Calculated properties

HfTiSi (Cmcm) by LDA -> near-Fermi-level density of states (DOS, window half-width ≈ 0.2 eV) 1.251 states/eV per atom
PdNiGe (P4/nmm) by LDA -> near-Fermi-level density of states (DOS, window half-width ≈ 0.2 eV) 0.178 states/eV per atom
Sc2Pt3Si2, slab model of the (010) surface, thickness ~13 Å, Hf replacing the outermost Sc atoms by PBEsol -> near-Fermi-level density of states (DOS, window half-width ≈ 0.2 eV) 0.389 states/eV per atom
1T-platinum diselenide, nanosheet, 4-layer by r²SCAN (remark: doubtful) -> near-Fermi-level density of states (DOS, window half-width ≈ 0.2 eV) 0.135 states/eV per atom